| compound | symmetry | theory | result |
|---|---|---|---|
| monoclinic Cs2Ca2P6O18·2H2O | P2_1/c | r2SCAN | formation enthalpy -2.4 eV/atom |
| monoclinic iodine dioxide (IO2) | P2_1/c | r²SCAN+rVV10 | dNN(I–O) 1.79 Å |